DFT results

rubidium silver hafnium sulfide (Rb2Ag2HfS4) (space group C222) / DFT-PBEsol / me* 0.35 m0
Y4S2TeSeH4 (space group C2/m) / DFT-PBEsol / me* 0.26 m0
LaZrPO6 (space group P312) / HLE17 (remark: doubtful) / me* 9.24 m0
HgZn3STe3 (space group Amm2) / r2SCAN+rVV10 / me* 0.08 m0
Ba3NF3 (space group P21/m) / PBEsol+D3 / me* 0.61 m0
B1 strontium monoxide, at 12 GPa / DFT-r2SCAN / me* 0.48 m0; vs experiment: SrO (Fm-3m) at ambient pressure: electron mass = 0.77 m_e (polaron, Hall mobility)
La2SeSO6Cl2 (space group Pm) / DFT-r2SCAN (remark: doubtful: two programs disagree under PBEsol) / me* 3.50 m0
K2Mg2SbP (space group P4mm), m/n superlattice, m = 1, n = 1 / DFT-PBEsol / me* 0.20 m0
cuprous aluminum tetrabromide (space group I-4) / LDA+U / me* 0.30 m0
BaSe2 (space group I4/mmm) / DFT-PBEsol / me* 0.72 m0
Pb3S2Cl2 (space group C2/m) / DFT-r2SCAN / me* 0.34 m0
CdIn4Sb4S (space group R3m) / HISS / me* 0.06 m0